At the LAK on r²SCAN geometries level, a Ga atom (with a share of the trapped electrons; neighbours O at 1.87, 1.89 and 1.91 Å; nearest metal In at 2.74 Å; 1.62 Å from the defect) at an O vacancy (charge 0; the missing O was bonded to 1 In and 2 Ga; nearest metals Ga at 1.6 Å, Ga at 2.1 Å, In at 2.2 Å, Ga at 3.0 Å and Ga at 3.3 Å) in amorphous In-Ga-O with In:Ga = 1:5 (remark: such values missed their lab check; a learned potential made the glass) shows a quadrupole interaction constant C_Q of the ⁷¹Ga nucleus of 24.6 MHz and an EFG asymmetry parameter η of 0.23.
According to r2SCAN meta-GGA, a Ga atom (bonded to 4 O; 2.82 Å from the defect) at interstitial H (charge -1; as H on metal; nearest metals Ga at 1.6 Å, Ga at 2.5 Å, Zn at 2.7 Å, Ga at 2.8 Å and Zn at 3.0 Å) in amorphous Ga-Zn oxide (Ga:Zn = 1:1) (remark: such values missed their lab check; a learned potential made the glass; usually not the lowest form at this charge; includes a lasting rearrangement of the glass) has a quadrupole interaction constant C_Q of the ⁷¹Ga nucleus of -35.0 MHz and an EFG asymmetry parameter η of 0.67.
According to LAK on r²SCAN geometries, a Ga atom (bonded to 5 O at 1.87 to 2.12 Å) (the lower in coupling of 2 such) in amorphous In-Ga-O with In:Ga = 1:2 (defect-free, quenched sample 3) (remark: such values missed their lab check; a learned potential made the glass) has a quadrupole interaction constant C_Q of the ⁷¹Ga nucleus of -14.5 MHz.
According to HSE06 on r²SCAN geometries, a Ga atom (bonded to 4 O; 2.92 Å from the defect) at an O vacancy holding one H (charge +1; as H on metal; the missing O was bonded to 3 Ga; nearest metals Ga at 1.7 Å, Ga at 2.3 Å, Ga at 2.5 Å, Ga at 2.9 Å and Ga at 3.3 Å) in amorphous Ga-Zn-O with Ga:Zn = 5:1 (remark: such values missed their lab check; a learned potential made the glass) has a quadrupole interaction constant C_Q of the ⁷¹Ga nucleus of 26.5 MHz.
According to LAK on r²SCAN geometries, a Ga atom (bonded to 4 O; 3.68 Å from the defect) at interstitial H (charge -1; as H on metal; nearest metals Ga at 1.5 Å, Ga at 2.2 Å, Ga at 2.7 Å, Ga at 2.8 Å and Ga at 2.9 Å) in amorphous Ga2O3 (a-Ga2O3) (remark: such values missed their lab check; a learned potential made the glass; usually not the lowest form at this charge) has a quadrupole interaction constant C_Q of the ⁷¹Ga nucleus of -18.0 MHz.
At the r2SCAN meta-GGA level, a Ga atom (neighbours O at 1.90, 1.92, 1.93, 1.97 and 2.00 Å; nearest metal Zn at 2.96 Å; 3.78 Å from the defect) at an O vacancy (charge +2; the missing O was bonded to 2 Ga and 1 Zn; nearest metals Zn at 1.7 Å, Ga at 2.2 Å, Ga at 2.6 Å, Ga at 3.1 Å and Zn at 3.1 Å) in amorphous Ga-Zn-O with Ga:Zn = 2:1 (remark: such values missed their lab check; a learned potential made the glass; includes a lasting rearrangement of the glass) shows a quadrupole interaction constant C_Q of the ⁷¹Ga nucleus of 17.2 MHz and an EFG asymmetry parameter η of 0.80.
At the r²SCAN with semicore states level, a Ga atom (bonded to 4 O at 1.84 to 1.89 Å) in amorphous indium gallium zinc oxide with an atomic ratio of In:Ga:Zn = 3:2:1 (defect-free, quenched sample 5) (remark: such values missed their lab check; a learned potential made the glass) shows a quadrupole interaction constant C_Q of the ⁷¹Ga nucleus of 7.9 MHz.
According to r2SCAN meta-GGA, a Ga atom (bonded to 5 O; to 4 O without the defect; 3.15 Å from the defect) at an O vacancy holding one H (charge -1; as H on metal; the missing O was bonded to 1 In and 3 Ga; nearest metals Ga at 1.8 Å, Ga at 2.0 Å, In at 2.5 Å, Ga at 2.5 Å and Ga at 3.1 Å) in amorphous indium gallium zinc oxide with an atomic ratio of In:Ga:Zn = 1:4:1 (remark: such values missed their lab check; a learned potential made the glass; metals trap two of the electrons, and in HSE06 such forms are almost never as stable as charge +1) has a quadrupole interaction constant C_Q of the ⁷¹Ga nucleus of 11.9 MHz and an EFG asymmetry parameter η of 0.64.